Computed values

Rh3Pd3Zn3InGa2 (space group #35) (pressure: 4 GPa) was studied in MACE-MPA-0 (machine-learned potential), where its lowest optical phonon at the zone centre (negative if imaginary) equals 59.48 cm⁻¹.
ε-Fe was studied in MEAM (force field), where its lowest optical phonon at the zone centre (negative if imaginary) equals 127.3 cm⁻¹.
YTiCu (space group #129) was studied in MACE-MPA-0 (machine-learned potential), where its volume equals 20.9 Å³ per atom.
ordered Ba0.5Sr0.5Al2O4 (space group #162) was studied in MACE-MPA-0 (machine-learned potential), where its volume equals 14.1 Å³ per atom.
TiMo2 (space group #63) was studied in r2SCAN meta-GGA (remark: without LO-TO splitting), where its highest zone-center phonon frequency equals 284 cm⁻¹.
In2GaAsSb2 (space group #156) (biaxially strained by +1.5% in the (0001) plane, cell otherwise fixed) was studied in SG4, where its lowest optical phonon at the zone centre (negative if imaginary) equals 25.27 cm⁻¹.
Tl2SnCd2Te4 (space group #12) was studied in r2SCAN meta-GGA, where its formation energy equals -0.39 eV per atom.
Within r2SCAN-L, HfTa3CN3 (space group #221) is found to have a density of states within about 0.2 eV of the Fermi level of 0.411 states/eV per atom.